Crystal	Space group	Case	Theory	Remark	Result	measured
cubic mercury telluride (HgTe)	F-43m, no. 216	(110) slab, 6.9 Å film	MS2	doubtful: it includes the strain energy of another functional's geometry	specific surface energy 0.18 J/m²	-
zinc blende cadmium sulfide	-	(110) slab, 8.3 Å film	PW91	-	ionisation energy 6.03 eV	CdS (phase not stated): ionisation energy = 6.7 eV (single crystal, (110) face, 1x1 surface)
VCr2AlO6	R3	-	PBE	not the ground state	formation energy -2.24 eV/atom	-
tetragonal CuAg2TaSe4	P-42m, no. 111	-	PBE	doubtful: it includes the strain energy of another functional's geometry	formation energy -0.46 eV/atom	-
cubic NiAg3	Pm-3m, no. 221	-	PBE	-	formation energy 0.18 eV/atom	-
CoNi2Si6	Immm	Ge substituting for Si (next to 2 Co and 2 Ni), 4.17% Ge	PBE	-	near-Fermi-level density of states (DOS, window half-width ≈ 0.4 eV) 0.202 states/eV per atom	-
orthorhombic Ga4P3As	Amm2, no. 38	Zn substitutional on Ga (ZnGa) (next to 2 As and 2 P), 1 in 16	PET-MAD-S 1.6+D3(BJ) (machine-learned potential)	-	substitution energy 0.56 eV	-
GaAl5As4Sb2	P1	neutral Sb vacancy (next to 3 Al and 1 Ga), 24-atom cell	PBEsol	-	mean radial displacement of the defect's first coordination shell (positive outward) -0.244 angstrom; largest host-atom relaxation distance 0.592 angstrom	-
rhombohedral antimony	R-3m, no. 166	(0001) slab, 11.1 Å film	PET-OMAD-S (machine-learned potential)	-	specific surface energy 0.28 J/m²	-
tetragonal K2MnV2O7	P-42_1m, no. 113	neutral vacant vanadium site (Va(V)), 24-atom cell, from the pure elements	PBE	doubtful: it includes the strain energy of another functional's geometry	defect formation energy 10.14 eV	-
rutile hafnium oxide	P4_2/mnm, no. 136	neutral vacant O site (VO), 24-atom cell	PBE0@PBE	-	computed widest band gap in the vicinity of the Fermi level 3.328 eV; computed occupied-unoccupied gap 2.805 eV	undoped HfO2 (amorphous): band gap = 5.7 eV (electron energy loss spectroscopy)
Ti2N2O	Cc	(010) surface, 10.3 Å film	PBE	-	ionisation energy 6.30 eV	-